First-principles data

Within PBEsol, ordered Na0.5Li0.5TaO3 (R3, rhombohedral) is found to have a lattice parameter a of 5.344 angstrom and a unit-cell parameter c of 13.73 angstrom. Within PBEsol, Hg2MgLi4Ge (R3m, rhombohedral) is found to have a lattice parameter a of 4.559 angstrom, a unit-cell parameter c of 22.85 angstrom, a ρ of 6.370 g/cc, an average distance from each atom to its closest neighbor of 2.749 angstrom and a shortest interatomic distance of 2.717 angstrom. Ge substituting for As in CaCo2As2 (I4/mmm) (10% Ge) was studied in PBE, where its lattice parameter a equals 4.021 angstrom, its unit-cell parameter c equals 10.27 angstrom, its mean dopant–neighbour distance over the 4 closest atoms equals 2.344 angstrom and its atomic volume change ΔΩ/Ω0 equals -0.062 %. Within PBE+D3(BJ), tantalum substituting for tin (Ta_Sn) (site 2 of 4) in ordered SnS1.25Se0.75 (P3m1, trigonal) (Ta doping level: 8.33%) is found to have a lattice parameter a of 3.727 angstrom, a unit-cell parameter c of 23.61 angstrom, a mean dopant–neighbour distance over the 6 closest atoms of 2.484 angstrom and an atomic volume change ΔΩ/Ω0 of -0.273 %. Tungsten substituting for molybdenum (W_Mo) (site 1 of 2) in delta-MoN (P6_3mc, hexagonal) (on 1 of 16 sublattice sites) was studied in PBEsol, where its lattice parameter a equals 5.684 angstrom, its unit-cell parameter c equals 5.626 angstrom, its mean dopant–neighbour distance over the 6 closest atoms equals 2.154 angstrom and its atomic volume change ΔΩ/Ω0 equals 0.094 %. Germanium substituting for phosphorus (Ge_P) (site 2 of 4) in B2Al3P4As (R3m, rhombohedral) (on 1 of 16 sublattice sites) was studied in r2SCAN, where its lattice parameter a equals 3.626 angstrom, its unit-cell parameter c equals 46.02 angstrom, its mean dopant–neighbour distance over the 4 closest atoms equals 2.281 angstrom and its atomic volume change ΔΩ/Ω0 equals 0.172 %. C11b WSi2 (at a (001) biaxial strain of -1.2%) was studied in PBEsol, where its lattice parameter a equals 3.165 angstrom and its unit-cell parameter c equals 7.856 angstrom. When unstrained WSi2 (C11, I4/mmm) is measured, a = 3.211, c = 7.868 Å. ordered In0.6Al0.4P0.8As0.2 (Cm, monoclinic) was studied in LDA, where its lattice parameter a equals 6.997 angstrom, its lattice parameter b equals 4.040 angstrom and its unit-cell parameter c equals 16.68 angstrom. Within PBEsol, NiPtIr2Si4 (Pm, monoclinic) is found to have a lattice parameter a of 5.315 angstrom, a lattice parameter b of 3.497 angstrom, a unit-cell parameter c of 5.983 angstrom, a ρ of 11.21 g/cc, an average distance from each atom to its closest neighbor of 2.379 angstrom and an average distance from Ni to its 10 nearest neighbors of 2.597 angstrom. Within PBE, P substituting for O (site 3 of 3) in Ta2O5 (Cmmm) (20% P) is found to have a lattice parameter a of 3.865 angstrom, a lattice parameter b of 15.29 angstrom, a unit-cell parameter c of 3.892 angstrom, a mean dopant–neighbour distance over the 2 closest atoms of 2.447 angstrom and an atomic volume change ΔΩ/Ω0 of 16.28 %. Within PBE+D3(BJ), W2Mo2Se7Te (P3m1) is found to have a lattice parameter a of 3.307 angstrom and a unit-cell parameter c of 25.75 angstrom. Within r2SCAN, CoPtNi2Si4 (Pm) is found to have a lattice parameter a of 5.180 angstrom, a lattice parameter b of 3.368 angstrom, a unit-cell parameter c of 5.785 angstrom and a cell angle beta (conventional cell) of 90.12 degrees. Aluminum substituting for silicon (Al_Si) (site 1 of 4) in NiPtCo2Si4 (Pm, monoclinic) (Al doping level: 25%) was studied in r2SCAN, where its lattice parameter a equals 5.278 angstrom, its lattice parameter b equals 3.180 angstrom, its unit-cell parameter c equals 6.062 angstrom, its mean dopant–neighbour distance over the 8 closest atoms equals 2.492 angstrom and its atomic volume change ΔΩ/Ω0 equals 1.742 %. Within PBE, P substituting for Sn in PtSnSe (P213) (1 in 8) is found to have a lattice parameter a of 6.327 angstrom, a mean dopant–neighbour distance over the 4 closest atoms of 2.450 angstrom and an atomic volume change ΔΩ/Ω0 of -1.829 %. Li substituting for Mg in ilmenite-type MgSnO3 (R-3) (1 in 8) was studied in r2SCAN, where its lattice parameter a equals 5.274 angstrom, its unit-cell parameter c equals 14.11 angstrom, its mean dopant–neighbour distance over the 6 closest atoms equals 2.220 angstrom and its atomic volume change ΔΩ/Ω0 equals 0.349 %. Arsenic substituting for selenium (As_Se) (site 1 of 3) in ordered CaTe0.5Se0.5 (P4/mmm, tetragonal) (on 1 of 8 sublattice sites) was studied in PBEsol, where its lattice parameter a equals 4.320 angstrom, its unit-cell parameter c equals 24.34 angstrom, its mean dopant–neighbour distance over the 6 closest atoms equals 3.015 angstrom and its atomic volume change ΔΩ/Ω0 equals -0.006 %.